Calculated properties

At the DFT-r2SCAN level, interstitial F at the Σ9 (221)[1-10] symmetric tilt grain boundary in CsCl-type RuAl (one solute atom per 0.80 nm²) (remark: not checked against measurements) shows a segregation energy from an interstitial site in bulk RuAl (negative if bound) (most stable site) of -2.68 eV.